| crystal | functional | remark | activation barrier from the separately adsorbed reactants [eV] |
|---|---|---|---|
| elementary step MoO2Br2(ads) + H(ads) → MoO2Br(ads) + HBr(ads) on tetragonal MoSi2(112) with Si termination | optB88-vdW//rev-vdW-DF2 | the same calculation in rev-vdW-DF2 missed its lab check | 1.29 |
| SiN(CH3)2* + H* → HN(CH3)2* + Si* on TaSi2 (10-12), Si-terminated surface | rev-vdW-DF2 | this method missed its lab check; the saddle is only one stage's, and another may be higher; DFT didn't follow the whole path | 1.30 |
| surface step CH3CH(CH3)NCHCNC(CH3)CH3* + O* → CH3CH(CH3)NCHCNC(CH2)CH3* + OH* on the (111) face of nickel | rev-vdW-DF2 | this method missed its lab check | 0.83 |
| surface reaction MoCl4* + SiCl3* ⟶ MoCl3* + SiCl4* on the Si-terminated Mo3Si(110) slab | r2SCAN+rVV10//rev-vdW-DF2 | the same calculation in rev-vdW-DF2 missed its lab check; further bonds break past the saddle | 1.20 |